| crystal | space group | system | functional | volume [Å³ per atom] |
|---|---|---|---|---|
| Sn2Co4Y2La | No. 12 | - | r2SCAN | 20.5 |
| Nb4NaK3O12 | No. 229 | -2.4% biaxial strain parallel to (111) | PBEsol | 12.2 |